Computed values

| Compound | Space group | Method | Cell volume per atom [Å³ per atom] |
|---|---|---|---|
| V6IrGe | Pm-3 | DFT-PBEsol | 13.1 |
| In3GaTe10 | Cm | r2SCAN+D3(BJ) | 34.5 |
| Mg2RuPtCu4 | I4/mmm | SevenNet-l3i5 (machine-learned potential) | 14.0 |
| MnCuSe2 | P-4m2 | SCAN+rVV10 | 21.0 |